compound, symmetry, system, functional, remark, result
lutetium metaphosphate, No. 9, -, r2SCAN, -, root-mean-square displacement of oxygen atoms along a at 298 K 0.119 Å; u_rms(O) along b at 298 K 0.123 Å; rms vibrational amplitude of oxygen in the c direction at 298 K 0.122 Å
FeCo2Al3, No. 123, -, r2SCAN+SOC, -, MCA constant -0.13 MJ/m³; anisotropy energy E_ani -0.019 meV per magnetic atom
La2RuAu, No. 38, -, r2SCAN, -, main component V_zz of the EFG tensor at Ru 4.41 ×10²¹ V/m²; main component V_zz of the EFG tensor at Au 20.6 ×10²¹ V/m²; EFG asymmetry (Au) 0.49
La3Au3Bi4, No. 220, -, r2SCAN+rVV10, -, main component V_zz of the EFG tensor at Au -2.87 ×10²¹ V/m²; EFG asymmetry (Au) 0.00
Sr2NiSi, No. 160, -, r2SCAN+rVV10, -, net magnetic moment μ 0.0 Bohr magnetons per atom
Sr3Pt2In3, C2/m, -, r2SCAN, -, main component V_zz of the EFG tensor at Pt 30.8 ×10²¹ V/m²; EFG asymmetry (Pt) 0.23
ZnIn2Te2Se2, No. 5, -, r2SCAN+rVV10 and r2SCAN, -, hole-polaron mass m_pol 0.33 mₑ
cesium hexafluorogermanate (110)/cubic carbon(110) junction, -, -, r2SCAN+rVV10, -, work of interfacial separation 0.23 J/m^2; dipole potential step across the interface 0.05 eV
Tl3Cr2UTe6, No. 12, -, r2SCAN+rVV10, -, U 5f electron count per atom (filled states) 3.1; mean energy of the filled uranium 5f states measured from the Fermi level -0.66 eV; Te 5s electron count per atom (filled states) 1.7; mean energy of the filled tellurium 5s states measured from the Fermi level -11.29 eV; Te 5p electron count per atom (filled states) 4.4; mean energy of the filled tellurium 5p states measured from the Fermi level -2.81 eV
zirconium diarsenide, No. 62, electron carriers, r2SCAN+SOC, "The undoped crystal's own electrons and holes change the coefficient by 10 μV/K or more up to 10²¹ per cm³ at 300 K, up to 10²¹ at 600 K and up to 10²¹ at 900 K, and the second set's often at heavier doping and lower temperature too. Those values hang on the overlap, and on giving electrons and holes the same relaxation time. r2SCAN can close a real gap. HSE06 gives these bands no gap", maximum S²σ/τ at 300 K 2.2 ×10¹⁰ W/(m K² s)
MoFe3Pt4, Pmma, -, r2SCAN+SOC, -, orbital moment μ_L of Mo for spins parallel to the a axis -0.015 μ_B
B19 TiAu, No. 51, -, r2SCAN, -, main component V_zz of the EFG tensor at Au 14.8 ×10²¹ V/m²; EFG asymmetry (Au) 0.14
Ca6SiN2, C2/m, -, r2SCAN+rVV10, -, computed VBM–CBM gap 0.2 eV
EuAu2Ge2, No. 139, 197Au Mössbauer resonance, r2SCAN, -, nuclear quadrupole splitting of Au -0.54 mm/s; main component V_zz of the EFG tensor at Au -5.11 ×10²¹ V/m²; EFG asymmetry (Au) 0.01
SnGeTe2, No. 62, p-type carriers, r2SCAN+SOC, "The undoped crystal's own electrons and holes change the coefficient by 10 μV/K or more up to 10¹⁸ per cm³ at 300 K, up to 10¹⁹ at 600 K and up to 10²⁰ at 900 K, and the second set's often at heavier doping and lower temperature too. Those values, of which some even have their sign reversed, hang on the gap, and on giving electrons and holes the same relaxation time. r2SCAN usually makes a gap too narrow. HSE06 gives these bands a gap of 0.47 eV", thermopower at 900 K for a doping level of 1e+18 cm⁻³ -100 μV/K; thermopower at 900 K for a doping level of 1e+19 cm⁻³ -59 μV/K; thermopower at 900 K for a doping level of 1e+20 cm⁻³ 174 μV/K; thermopower at 900 K for a doping level of 1e+21 cm⁻³ 89 μV/K
Ca4CuAuN2, No. 38, -, r2SCAN, -, main component V_zz of the EFG tensor at Au -20.4 ×10²¹ V/m²; EFG asymmetry (Au) 0.42
Pt3CuGa, No. 15, -, r2SCAN, -, EFG asymmetry (Cu) 0.19
AgP2O6, Cmcm, at 300 K, r2SCAN, -, median speed of the phonons responsible for heat conduction along the hardest heat-flow direction 2.0 km/s; median lifetime of heat-carrying phonons along the direction of lowest thermal conductivity 3.5 ps
Y2Co2Ru, No. 15, -, r2SCAN+SOC, -, MCA constant 0.026 MJ/m³; anisotropy energy E_ani 0.0074 meV per magnetic atom
CaMg2Au2Ga2, No. 166, 197Au Mössbauer resonance, r2SCAN, -, nuclear quadrupole splitting of Au 1.93 mm/s; main component V_zz of the EFG tensor at Au 18.2 ×10²¹ V/m²; EFG asymmetry (Au) 0.00
FeRuSi2, P4/mmm, -, r2SCAN+SOC, -, local orbital moment on Fe for spin quantisation along the c axis 0.012 μ_B; local orbital moment on Ru for spin quantisation along the c axis 0.003 μ_B; orbital moment μ_L of Fe for spins parallel to the a axis 0.011 μ_B; orbital moment μ_L of Ru for spins parallel to the a axis 0.002 μ_B
Hf2Co3Ir, No. 166, -, r2SCAN, -, spin wave stiffness parameter D_sw 652 meV Å²; micromagnetic exchange constant 12 pJ/m
Cu2(OH)3Cl, P21/m, at 300 K, r2SCAN+rVV10, -, a-axis κ_ph within one 100 nm crystallite 3.3 W/(m K); b-axis lattice thermal conductivity of a single 100 nm grain 6.5 W/(m K); intragranular κ_lat along the c axis (grain size 100 nm) 1.4 W/(m K)
MnPt4CuGa2, No. 123, -, r2SCAN, -, main component V_zz of the EFG tensor at Pt -12.1 ×10²¹ V/m²; EFG asymmetry (Pt) 0.47